First-principles data

- Al2TeSe, sheet: r2SCAN+D3(BJ) (remark: doubtful) ionization energy 5.56 eV
- SnSi$_{3}$Ge$_{4}$ (R3m, rhombohedral), -1.2% biaxial strain in the (10-10) plane: LDA volume 22.1 A^3/atom